{"compound": "Cu", "space_group": "Fm-3m, cubic", "system": "interstitial H paired with Cl substituting for Cu, 108-site supercell, 2.46 Å apart, sharing no host neighbours, H beside 5 Cu", "method": "r2SCAN", "excess relaxation volume of the pair over the two separated defects combined [Å3]": 1.0, "maximum host-atom displacement [Å]": 0.15, "partial charge on chlorine from Bader analysis [e]": -0.61, "minimum Cl-Cu distance [Å]": 2.36, "Cl off-site displacement [Å]": 0.49, "partial charge on hydrogen from Bader analysis [e]": -0.29}
{"compound": "Al", "space_group": "Fm-3m, cubic", "system": "interstitial H paired with Mn substituting for Al, 108-site supercell, 4.36 Å apart, sharing 1 host neighbour, H beside 4 Al", "method": "r2SCAN", "excess relaxation volume of the pair over the two separated defects combined [Å3]": -0.1, "maximum host-atom displacement [Å]": 0.16, "partial charge on manganese from Bader analysis [e]": -0.36, "minimum Mn-Al distance [Å]": 2.71, "Mn off-site displacement [Å]": 0.03, "partial charge on hydrogen from Bader analysis [e]": -1.16}